Calculated properties

ordered AlP₀.₈Sb₀.₂ (Imm2, orthorhombic) was studied in SG4, where its average volume per atom equals 22 A^3/atom.
Within r2SCAN, PdV₂ (Fmmm, orthorhombic) is found to have an average volume per atom of 14 A^3/atom.